We ran LDA on a neutral Co antisite on the Fe site (CoFe) in CoFeSr2O6 (Fm-3m, no. 225) (40 atoms per supercell, pure elements as reference) and found that its formation energy E_f is 1.55 eV.
When a neutral Te interstitial (Te_i) in ordered HfSnS3.5Te0.5 (Cm, no. 8) (24 atoms per supercell, pure elements as reference) is calculated with GGA-PBEsol, the formation energy E_f is 0.85 eV.